Calculated properties

crystal, case, method, remark, "ΔSBH_n (top interface, relative to unmodified) [eV]"
short-circuited TiN(111)/Al0.67Sc0.33N(0001)/TiN(111) capacitor with a wurtzite film and Ti-terminated electrodes, "8 cation planes thick, ordered alloy with zigzag chains of the rarer cation, rock-salt TiN strained to fit the film, abrupt single-domain model, with Ru in place of the metal of the electrode's first plane at its top interface, polarized away from the top interface", TASK on r2SCAN+rVV10 geometries, not checked against measurements; the electrode is strained by up to 5.6%; an electrode reconstructed, 1.12